At the r²SCAN+D4 level, a 2D sheet of ordered In0.5Ga0.5Se (remark: doubtful) shows an electron affinity χ of 4.30 eV. According to PBE, silica (space group P6222) ((10-10) biaxial strain, ε = +1.5%) has an effective mass of electrons of 2.76 mₑ. In experiments on SiO2 (amorphous), the electron mass is 0.5 m_e (film, tunnelling effective mass, thermally grown thin oxide, Fowler-Nordheim tunnelling).